DFT results

Pnma NiGe(001) on Fm-3m YH2(110)
functional: r2SCAN+rVV10
interface separation energy: 1.67 J m-2
shortest nearest-neighbour distance across the interface: 1.84 angstrom
contact potential across the interface: 2.77 eV

Nb(110)/cubic ZrO₂(111) Schottky contact
functional: r2SCAN+rVV10 with HSE06 band edges
remark: this method failed a lab check: a barrier's change between two metals on one substrate
n-SBH: 1.20 eV
p-SBH: 3.79 eV